atomic Al adsorbed on Al/Cu-terminated η2-CuAl(001) (axes b < c < a) by rev-vdW-DF2 => shortest bond from adsorbate Al to surface Al 2.61 Å, shortest Al–Cu bond length between adsorbate and surface 2.70 Å